First-principles data

Q: What does r2SCAN + SOC + Boltzmann transport with a constant relaxation time give for SrHg2Sn2 (C2/m) (r2SCAN structure, axes b < c < a) (remark: the same calculation in r2SCAN missed its lab check on Hall coefficients for a constant mean free path; a component's sign depends on the scattering that is assumed)?
A: The low-field ordinary Hall constant at 295 K, averaged over field directions (positive if hole-like) is -9.16 ×10⁻¹⁰ m³/C.

Q: What does r2SCAN-D4//ωB97X-D3(BJ) give for the gas-phase oxidative addition Ir(MeCp) + CH4 → IrH(MeCp)(CH3) (remark: the same calculation in ωB97M-V missed its lab check on transition metals' reaction enthalpies; strong spin-orbit coupling is left out)?
A: The enthalpy change of the reaction at 298 K is -218.4 kJ mol⁻¹.

Task: estimate the HSE06 result for a Si atom (bonded to 1 H at 1.48 Å and 3 N at 1.70 to 1.74 Å; 5.1 Å into the amorphous Si3N4 from the interface) in a stack of Si3N4 on Si(111) (remark: one small model of the interface).
Answer: net charge on Si from ground-state IAO population analysis 1.32 e

Task: estimate the r²SCAN result for the O-site N dopant in amorphous InGaZnO (In/Ga/Zn = 2/1/3) (at an O site originally bonded to In at 2.10 Å, In at 2.10 Å, Zn at 2.17 Å, In at 2.26 Å, Fermi level at the conduction band minimum, against ½N2 and ½O2) (remark: a learned potential made the glass; not checked against measurements, and a related check on crystals missed; a single hole may be bound too weakly; one site in one model).
Answer: formation energy in charge state 0 4.75 eV

Task: estimate the r²SCAN result for V_O–2H complex near the interface of a-HfO₂ on a-InGaZn₄O₇ (1.8 Å into the amorphous HfO2 from interface 1) (remark: one site in one model; the defect moves or rebonds away from this site; a lower structure may be missing; the passivant doesn't stay bonded at the defect; not checked against measurements).
Answer: binding energy relative to 2 separated H interstitials 4.7 Å deep in amorphous HfO₂ (positive for binding), with the Fermi level at the a-InGaZn₄O₇ VBM -2.20 eV, EB (bound if positive) relative to 2 separate interstitial H atoms at 4.7 Å in a-HfO₂, for EF = E_midgap(a-InGaZn₄O₇) -2.20 eV and binding energy, positive = bound, referenced to 2 separate H interstitial atoms 4.7 Å into the amorphous HfO₂, at EF = EC(a-InGaZn₄O₇) -2.20 eV

Task: estimate the r²SCAN result for an O vacancy near the interface of amorphous HfO2 on amorphous Al2O3 (0.5 Å into the amorphous Al2O3 from interface 2, at a site bonded to 2 Al + 1 Hf) (remark: one site in one model; shallow levels aren't counted; a nearby site is lower; a lower state of another sort isn't counted; a lower structure may be missing).
Answer: equilibrium trap charge state with EF at Ev of a-HfO₂ 2 e and charge state of lowest formation energy at the conduction band minimum of amorphous HfO₂ -2 e

Task: estimate the ωB97M-V//ωB97X-D3(BJ) result for RhF₂⁺ formation from gaseous RhF₂Cl⁺ by neutral loss of Cl (remark: not checked against measurements).
Answer: dissociation energy D_0 1.58 eV

Task: estimate the LAK with a full core hole on r2SCAN geometries result for an O atom (neighbours In at 2.05 Å (which has 5 O), In at 2.11 Å (6 O), Zn at 2.16 Å (5 O), In at 2.19 Å (6 O)) in amorphous InGaZnO_x (In/Ga/Zn molar ratio 4/1/1) (defect-free, quenched sample 3, 1 eV broadening, energy scale calibrated to ZnO's measured peak) (remark: such values missed their lab check; a learned potential made the glass).
Answer: photon energy at which the O K-edge absorption cross section first reaches 0.25 Mb 531.54 eV, absorption-weighted mean photon energy ⟨E⟩ at the O K edge from 528 to 548 eV 538.57 eV, photon energy of the 1st of 4 absorption maxima at the oxygen K edge 532.9 eV, energy position of oxygen K-edge XANES peak 2 of 4 534.9 eV, energy of the 3rd of 4 absorption maxima at the oxygen K edge 540.3 eV and position of the 4th of 4 absorption peaks at the O K edge 545.5 eV

Task: estimate the B2GP-PLYP-D3(BJ)//ωB97X-D3(BJ) result for the gas-phase dissociation AlMe(OSiH3) → Al(OSiH3) + CH3 (remark: not checked against measurements).
Answer: BDE at 0 K 1.35 eV

Q: What does RPBE on rescaled rev-vdW-DF2 geometries give for Co/Si-terminated CoSi(100) with one Co atom 0.9 Å below the surface replaced by Ge (Ge relaxes off the site) (remark: the same calculation in rev-vdW-DF2 missed its lab check on pure metals; the clean slab may be magnetic)?
A: The ΔE for host + Ge(s) → host with Ge replacing one Co + Co(s, ferromagnetic) is 0.72 eV.

Task: estimate the harmonic transition-state theory on RPBE//rev-vdW-DF2 result for the reaction SiH3OCH(CH2N(CH3)2)(CH3)* → dmap* + SiH3* on Ni/Si-terminated NiSi(010) (axes b < a < c) (dmap: 1-dimethylamino-2-propoxide) (remark: the saddle has no imaginary mode on a rigid slab; the barrier may be too low, as DFT didn't follow the whole path; it probably has a faster way to split; the reactant is unbound in this method, so this means little).
Answer: log10 of the forward rate coefficient in s⁻¹ at 200 °C 12.3, log10 of the forward rate coefficient in s⁻¹ at 300 °C 12.3 and log10 of the forward rate coefficient in s⁻¹ at 400 °C 12.4

Q: What does r2SCAN-D4//ωB97X-D3(BJ) give for the gas-phase dissociative electron attachment e⁻ + ScCl3(SMe2) → ScCl3⁻ + Me2S (remark: not checked against measurements)?
A: The reaction threshold energy from thermochemistry at 0 K is -0.47 eV.

Q: What does harmonic transition-state theory on optB88-vdW//rev-vdW-DF2 give for the dissociation of cyclo[CH₂CH₂CH₂CH₂CH]* into cyclo[CH₂CH₂CH₂CHCH]* and H* on the Si-terminated (112) surface of tetragonal MoSi₂ (remark: the same calculation in rev-vdW-DF2 missed its lab check on barriers; the barrier may be too low, as DFT didn't follow the whole path)?
A: The log10 of the forward rate coefficient in s⁻¹ at 200 °C is -3.3, the log10 of the forward rate coefficient in s⁻¹ at 300 °C is -0.5, the log10 of the forward rate coefficient in s⁻¹ at 400 °C is 1.6 and the log10 kb (s⁻¹ per site, unit coverages) at 300 °C is 1.1.

Task: estimate the LAK on r2SCAN geometries result for an O atom (bonded to 1 In and 2 Ga; 3.12 Å from the defect) at interstitial H (charge -1; as a hydroxyl; nearest metals In at 2.5 Å, In at 2.5 Å, In at 2.8 Å, Zn at 2.8 Å and In at 3.0 Å) in amorphous InGaZnO₄ generated with a cooling rate of 270 K/ps (remark: such values missed their lab check; a learned potential made the glass; metals trap two of the electrons, and in HSE06 such forms are almost never as stable as charge +1).
Answer: ¹⁷O NMR quadrupolar coupling parameter C_Q 6.26 MHz

Q: What does RPBE//rev-vdW-DF2 give for the reaction Si(CH3)(N(C(CH3)(NCH3))(CH3))* → SiN(C(CH3)(NCH3))(CH3)* + CH3* on Ir(111) (remark: not checked against measurements)?
A: The ΔEr (each adsorbed species calculated separately) is 0.46 eV.

Q: What does rev-vdW-DF2 give for the reaction CH* → C* + H* on Al-terminated θ-CuAl2(001) (remark: not checked against measurements)?
A: The ΔEr (each adsorbed species calculated separately) is 1.11 eV.

Q: What does RPBE//rev-vdW-DF2 give for Co(0001) with adsorbed Co(PF₃)₂ (remark: the same calculation in rev-vdW-DF2 missed its lab check; a bond is so stretched that an adsorbate may be little more than its pieces; a ligand is bound by another atom than usual)?
A: The E_form using solid Co and HF, PH₃ and H₂ gases as references is -2.28 eV.

Q: What does LAK on r2SCAN geometries give for a Zn atom (bonded to 4 O; 3.90 Å from the defect) at interstitial H (charge -1; as H on metal; nearest metals Ga at 1.7 Å, In at 1.8 Å, Zn at 2.7 Å, In at 3.2 Å and In at 3.3 Å) in amorphous In-Ga-Zn oxide (In:Ga:Zn = 3:1:1) (remark: such values missed their lab check; a learned potential made the glass; usually not the lowest form at this charge)?
A: The zinc-67 quadrupolar coupling C_Q is 26.3 MHz.

Task: estimate the r2SCAN+rVV10 result for the reaction O-H* + Ru(EtCp)2 → O-Ru(EtCp)* + EtCpH (Ru(EtCp)2 = bis(ethylcyclopentadienyl)ruthenium) at a full inhibitor layer of (dimethylamino)trimethylsilane (bound by SiMe3(NMe2) + H* → SiC3H9* + C2H7N; 2.5 per nm²), less one molecule per cell, on amorphous-like RuO₂ layer on Ru(0001) with 3.8 surface OH per nm² (modelling Ru's native oxide) (1.57 nm² cell) (remark: not checked against measurements; its electronic state is in doubt; one patch of a glass that a learned potential made).
Answer: energy of the adsorbed products relative to the separated reactants 1.12 eV

Task: estimate the ωB97X-D3(BJ) result for gaseous GaBr3(py) (name: tribromo(pyridine)gallium).
Answer: E_ZPE 2.590 eV

Task: estimate the optB88-vdW//rev-vdW-DF2 result for Ru(CH2CHCHCH2)(PhEt) adsorbed on Ru(10-15) (PhEt: ethylbenzene) (remark: the same calculation in rev-vdW-DF2 missed its lab check).
Answer: E_ads (negative if bound) -4.45 eV and E_f [reference phases: Ru(s), CH₄(g), H₂(g)] 8.58 eV

Q: What does r2SCAN+rVV10 give for polar orthorhombic (Pca21) HfO2 with Sc on 12.5% of the cation sites and Nb on 12.5% of the cation sites (stress-free, one quasi-random Hf24Sc4Nb4O64 cell)?
A: The cell volume per cation is 32.74 Å^3 and the average polar distortion amplitude per anion, measured from the fluorite positions is 0.286 Å.

Q: What does rev-vdW-DF2 give for the reaction Ru(acac)2(CO)2(g) + 6 Al(CH3CH(CH2)CH3)3(g) → RuAl6(s) + 2 CH3CCC(CH3)O(g) + 7 CH3CH(CH3)CH3(g) + 11 CH3C(CH2)CH3(g) + 2 CO(g) + H2(g) + 2 H2O(g) (acac: acetylacetonate) (remark: this method missed its lab check, putting depositions too far uphill)?
A: The electronic contribution to the reaction energy is 6.46 eV, the reaction free energy at 200 °C with each gas at 1 bar is -8.14 eV, the reaction free energy at 300 °C with each gas at 1 bar is -10.95 eV and the reaction free energy at 400 °C with each gas at 1 bar is -13.72 eV.

Q: What does rev-vdW-DF2 on r2SCAN+rVV10 geometries give for the reaction Si-CH3 + H2S → Si-SH + CH4 of one molecule with one Si-CH3 bond in hydrogenated amorphous silicon carbonitride (SiCN:H) with 39% H (modelled as Si36N22C28H54) (at one 1.87 Å bond picked for a low product, with the attacked Si bonded to 2 N and 2 C, and the leaving C to 3 H and 1 Si at angles of 109°, 110° and 114° to the bond) (remark: barely checked against measurements; the glass is a bond-switching model; other bonds change too; probably about 0.2 eV too low, to judge by coupled cluster on molecules)?
A: The ETS (vs. free gas + empty glass) is 1.66 eV and the activation energy Ea from the lowest-energy pre-reaction state at the bond is 1.84 eV.